DFT results

When the (100) surface of tetragonal Na3SbS4 [P-421c] (10.6 Å film) is calculated with TM, the theoretical direct band gap is 2.425 eV.